{"formula": "pair of neutral Sn and Pt atoms in vacuum", "case": "lowest electronic state found, relative to the separate atoms", "xc": "scalar-relativistic r2SCAN", "remark": "not checked against measurements", "interaction energy (0.4 Å apart) [eV]": 8485.5, "interaction energy (0.45 Å apart) [eV]": 5904.5, "interaction energy (0.5 Å apart) [eV]": 4247.6, "interaction energy (0.6 Å apart) [eV]": 2356.8, "interaction energy (0.7 Å apart) [eV]": 1356.3, "interaction energy (0.8 Å apart) [eV]": 801.4}
{"formula": "an isolated pair of neutral Sn and La atoms", "case": "lowest electronic state found, relative to the separate atoms", "xc": "scalar-relativistic MP2", "remark": "not checked against measurements", "interaction energy (0.45 Å apart) [eV]": 5043.6, "interaction energy (0.5 Å apart) [eV]": 3703.0, "interaction energy (0.6 Å apart) [eV]": 2038.3, "interaction energy (0.7 Å apart) [eV]": 1212.2, "interaction energy (0.8 Å apart) [eV]": 765.0, "interaction energy (0.9 Å apart) [eV]": 485.7}
{"formula": "pair of neutral Be and Lu atoms in vacuum", "case": "lowest electronic state found, relative to the separate atoms", "xc": "scalar-relativistic Hartree-Fock", "remark": "not checked against measurements", "interaction energy (1 Å apart) [eV]": 41.60, "interaction energy (1.1 Å apart) [eV]": 27.60, "interaction energy (1.2 Å apart) [eV]": 18.87, "interaction energy (1.3 Å apart) [eV]": 13.37, "interaction energy (1.4 Å apart) [eV]": 9.772, "interaction energy (1.5 Å apart) [eV]": 7.229}
{"formula": "an isolated pair of neutral Co and Xe atoms", "case": "lowest electronic state found, relative to the separate atoms", "xc": "scalar-relativistic Hartree-Fock", "remark": "not checked against measurements", "interaction energy (0.3 Å apart) [eV]": 8963.6, "interaction energy (0.35 Å apart) [eV]": 6041.7, "interaction energy (0.4 Å apart) [eV]": 4241.7, "interaction energy (0.45 Å apart) [eV]": 3030.2, "interaction energy (0.5 Å apart) [eV]": 2161.9, "interaction energy (0.6 Å apart) [eV]": 1170.1}